At the r2SCAN meta-GGA level, N substituting for O in a sheet of CdSn2O2Br2 (10% N) shows a total magnetization of the cell of 1 Bohr magnetons and a maximum local spin moment of 0.309 Bohr magnetons.